- Cs$_{10}$Hf$_5$O$_2$F$_{30}$ (C2/m, No. 12): r2SCAN+rVV10 G 11 GPa, Young's modulus 29 GPa